With the RPA on a reaction (on r²SCAN's orbitals), we obtain for CuZn2GaS4 (space group I-42m) an energy required to release solid sulfur (RPA) of 1.28 eV per S atom.
With the RPA on a reaction (on r²SCAN's orbitals), we obtain for CsPt2S3 (space group R-3m) an energy required to release solid sulfur (RPA) of 0.95 eV per S atom.
Calculations on SnP2S6 (space group R3) with the RPA on a reaction (on r²SCAN's orbitals) yield an energy required to release solid sulfur (RPA) of 0.34 eV per S atom.
With the RPA on a reaction (on r²SCAN's orbitals, with some energies from r²SCAN), we obtain for Ag2SiS3 (space group P21/c) (remark: with the correction of another form of a product) an energy required to release solid sulfur (RPA) of 0.44 eV per S atom.